PBEsol on HSE06 geometries predicts that an In–Be defect pair (In_{Ga}–Be_{Ga}) in GaN (charge 0, spin 1/2, about C1 symmetry, nucleus: Ga with 4 N at 1.91 to 1.94 Å, 1.94 Å from the atom with the most spin) has a ⁶⁹Ga quadrupolar coupling constant C_Q of 10.4 MHz and a net spin within the atom's Voronoi cell of -0.001 electrons.